DFT-r2SCAN run on TaCo2B4 (space group Immm) finished: mass density = 9.722 g/cc, ⟨d_NN⟩ = 1.929 Å, lattice parameter along the a axis = 3.027 Å, b-axis length = 3.119 Å, lattice constant c = 12.37 Å, average of the 12 shortest interatomic distances from the Ta site = 2.392 Å